DFT results

Crystal; Symmetry; System; Theory; Result
ordered Ta2Se0.5Te0.5; -; two-dimensional (2D) nanosheet; PBE; "cell length a 3.418 Å; mean distance to the closest neighbouring atom 2.820 Å; thickness between the outermost atoms 7.558 Å; shortest Se nearest-neighbour distance 2.714 Å; longest Se–X distance (X = first-shell neighbor) 2.850 Å"
Nb2ZrCN2; I4/mmm; -; RPBE; density of states N(E) averaged over approximately E_F ± 0.2 eV 0.415 states/eV per atom
HgS; P63mc; -1.5% biaxial strain in the (10-10) plane, other dimensions held; SevenNet-l3i5+D3(BJ) (machine-learned potential); "ΔE vs. the undeformed cell 4.450 meV atom⁻¹; average in-plane stress (σ_xx + σ_yy)/2 (tensile > 0) -1.886 GPa"
HfZrTaO6; P3m1; -; PBE; density of states N(E) averaged over approximately E_F ± 0.2 eV 0.686 states/eV per atom
ordered W0.25Mo0.75STe; Pm; biaxially strained by +3% in the (001) plane; MS2; harmonic average of the effective mass of holes over crystal directions 0.909 m_0
titanium hafnium oxide (TiHf2O6); C222; -; PBEsol; V/N 23 Å3/atom
lead zirconium niobium oxide (Pb2ZrNbO6); R3m; -; SevenNet-l3i5 (machine-learned potential); frequency of the lowest Γ-point optical mode (negative values denote imaginary frequencies) -41.21 cm-1
ordered W0.25Mo0.75Te2; P-6m2; +1% [0001] uniaxial strain; rev-vdW-DF2; mean transverse strain ε_trans -0.067 %